DFT results

Al₂Cu₃Ag₂ (space group R3m), neutral antisite silver on the aluminum sublattice (Ag_Al) (next to 6 Al and 6 Cu), periodic cell with 28 atoms by r2SCAN (remark: doubtful: the cell, or its vacuum, may be too small for this result) => average outward movement of the atoms coordinating the defect site 0.044 Å
CdMgSeTe (space group Cc), neutral selenium vacancy (V_Se), periodic cell with 32 atoms by HSE06 => average outward movement of the atoms coordinating the defect site -0.177 Å, maximum host-atom displacement 0.777 Å
AlInP₂ (space group Aem2), neutral phosphorus vacancy (V_P) (next to 2 Al and 2 In), periodic cell with 32 atoms by r2SCAN => average outward movement of the atoms coordinating the defect site -0.108 Å, maximum host-atom displacement 0.645 Å
Pb₆STe₅ (space group P-1), neutral lead vacancy (V_Pb) (next to 2 S and 4 Te), periodic cell with 24 atoms by r2SCAN => average outward movement of the atoms coordinating the defect site 0.070 Å, maximum host-atom displacement 0.289 Å
SnIn₂Pd₂RhY₃ (space group Cm), neutral yttrium vacancy (V_Y) (site 2 of 2), periodic cell with 27 atoms by r2SCAN => average outward movement of the atoms coordinating the defect site -0.057 Å, maximum host-atom displacement 0.364 Å
Ir₂Ru₄MoW (space group Amm2), neutral ruthenium vacancy (V_Ru) (site 2 of 3), periodic cell with 32 atoms by r2SCAN => average outward movement of the atoms coordinating the defect site -0.014 Å, maximum host-atom displacement 0.049 Å
PbSrBa₂Se₄ (space group P2/m), neutral antisite lead on the selenium sublattice (Pb_Se) (next to 3 Ba, 2 Pb and 1 Sr), periodic cell with 32 atoms by HSE06 => average outward movement of the atoms coordinating the defect site 0.125 Å, maximum host-atom displacement 0.236 Å
Al₇As₅Sb₂ (space group R3m), neutral aluminum vacancy (V_Al) (site 6 of 7), periodic cell with 42 atoms by r2SCAN => average outward movement of the atoms coordinating the defect site -0.348 Å, maximum host-atom displacement 0.363 Å
NbTa₅Ti₂ (space group I4/mmm), neutral tantalum vacancy (V_Ta) (next to 8 Ta), periodic cell with 32 atoms by r2SCAN => average outward movement of the atoms coordinating the defect site -0.186 Å, maximum host-atom displacement 0.189 Å
AlIn₇Sb₈ (space group Amm2), neutral antimony vacancy (V_Sb) (site 4 of 4), periodic cell with 32 atoms by r2SCAN => average outward movement of the atoms coordinating the defect site -0.238 Å, maximum host-atom displacement 0.797 Å
Al₉NbTa₂ (space group I4/mmm), neutral niobium vacancy (V_Nb), periodic cell with 48 atoms by r2SCAN => average outward movement of the atoms coordinating the defect site -0.023 Å, maximum host-atom displacement 0.110 Å
MoWSi₂ (space group P4mm), neutral molybdenum vacancy (V_Mo), periodic cell with 32 atoms by r2SCAN => average outward movement of the atoms coordinating the defect site -0.036 Å, maximum host-atom displacement 0.123 Å
Sn₃HfO₈ (space group Immm), neutral oxygen vacancy (V_O) (site 1 of 3), periodic cell with 24 atoms by r2SCAN => average outward movement of the atoms coordinating the defect site -0.050 Å, maximum host-atom displacement 0.077 Å
LaAg3Sb2 (space group P-3m1), neutral Sb-on-Ag antisite (6-fold site), 36-atom cell by r2SCAN => average outward movement of the atoms coordinating the defect site 0.054 Å, maximum host-atom displacement 0.137 Å
Al₃LaGe₂ (space group P6₃/mmc), neutral germanium vacancy (V_Ge), periodic cell with 48 atoms by r2SCAN => average outward movement of the atoms coordinating the defect site -0.319 Å, maximum host-atom displacement 0.666 Å
PtFe₈Ti₃ (space group P3m1), neutral titanium vacancy (V_Ti) (next to 12 Fe and 4 Ti), periodic cell with 36 atoms by r2SCAN (remark: doubtful) => average outward movement of the atoms coordinating the defect site -0.021 Å, maximum host-atom displacement 0.116 Å